| Crystal | Symmetry | Theory | m*<sub>DOS</sub> (electrons) [m_0] | Effective density of states in the conduction band at 300 K [cm⁻³] | Splitting between the lowest and second-lowest conduction bands [eV] | Hole eff. mass [m_0] | Density of states effective mass of holes [m_0] | Effective density of states in the valence band at 300 K [cm⁻³] |
|---|---|---|---|---|---|---|---|---|
| rhombohedral Al2 Cl8 Li1 Rb1 | R-3, no. 148 | r2SCAN+rVV10 | 0.44 | 7.3e+18 | 1.05 | 8.7 | 19 | 2.1e+21 |